Simulation summary

| Compound | Symmetry | Method | Result |
|---|---|---|---|
| Ni(NH$_3$)$_4$(NO$_2$)$_2$ | C2/m, no. 12 | r2SCAN+U+rVV10 | mean Bader charge on nickel atoms 1.23 e; mean Bader charge on oxygen atoms -0.63 e; mean Bader charge on nitrogen atoms -0.63 e; mean Bader charge on hydrogen atoms 0.42 e |
| BaAgAl$_6$ | P4/mmm, no. 123 | r²SCAN | mean Bader charge on barium atoms 1.11 e; mean Bader charge on silver atoms -2.27 e; mean Bader charge on aluminum atoms 0.19 e |
| Na$_2$GeOsO$_6$ | P1, no. 1 | r²SCAN | mean Bader charge on sodium atoms 0.89 e; mean Bader charge on germanium atoms 2.49 e; mean Bader charge on osmium atoms 2.54 e; mean Bader charge on oxygen atoms -1.13 e |
| Y2MgZrO6 | P21/c | r²SCAN | mean Bader charge on yttrium atoms 2.22 e; mean Bader charge on magnesium atoms 1.76 e; mean Bader charge on zirconium atoms 2.60 e; mean Bader charge on oxygen atoms -1.47 e |
| K5O2Cl | I4/mcm | r²SCAN | mean Bader charge on potassium atoms 0.78 e; mean Bader charge on oxygen atoms -1.51 e; mean Bader charge on chlorine atoms -0.88 e |
| Pd$_{15}$AlSn$_4$ | P4/mmm, no. 123 | r²SCAN | mean Bader charge on palladium atoms -0.35 e; mean Bader charge on aluminum atoms 1.71 e; mean Bader charge on tin atoms 0.87 e |
| Mg4InSn3 | Pmmm | r²SCAN | mean Bader charge on magnesium atoms 1.46 e; mean Bader charge on indium atoms -1.24 e; mean Bader charge on tin atoms -1.54 e |
| CeAu4Zn2 | I4/mmm | r²SCAN | mean Bader charge on cerium atoms 1.68 e; mean Bader charge on gold atoms -0.67 e; mean Bader charge on zinc atoms 0.49 e |
| BaSr2Zn2 | P4/mbm | r²SCAN | mean Bader charge on barium atoms 0.44 e; mean Bader charge on strontium atoms 1.18 e; mean Bader charge on zinc atoms -1.40 e |
| BaMgPd$_2$Ga$_2$ | P$\bar{3}$m1, no. 164 | r²SCAN | mean Bader charge on barium atoms 1.25 e; mean Bader charge on magnesium atoms 1.59 e; mean Bader charge on palladium atoms -1.22 e; mean Bader charge on gallium atoms -0.20 e |
| alpha′H-Ca$_2$SiO$_4$ | - | r²SCAN | mean Bader charge on calcium atoms 1.62 e; mean Bader charge on silicon atoms 3.30 e; mean Bader charge on oxygen atoms -1.63 e |
| LaMg$_8$ | I4/mmm, no. 139 | r²SCAN | mean Bader charge on lanthanum atoms 0.46 e; mean Bader charge on magnesium atoms -0.06 e |
| YFe$_4$Ga | F$\bar{4}$3m, no. 216 | r²SCAN | mean Bader charge on yttrium atoms 1.52 e; mean Bader charge on iron atoms -0.31 e; mean Bader charge on gallium atoms -0.29 e |
| TaSb | P4/nmm, no. 129 | r2SCAN+rVV10 | mean Bader charge on tantalum atoms 0.63 e; mean Bader charge on antimony atoms -0.63 e |
| SrCu$_2$(BO$_3$)$_2$ | I$\bar{4}$2m, no. 121 | r2SCAN+U | mean Bader charge on strontium atoms 1.69 e; mean Bader charge on copper atoms 1.19 e; mean Bader charge on boron atoms 2.41 e; mean Bader charge on oxygen atoms -1.48 e |
| BaRhPt | Imma, no. 74 | r²SCAN | mean Bader charge on barium atoms 1.18 e; mean Bader charge on rhodium atoms -0.43 e; mean Bader charge on platinum atoms -0.75 e |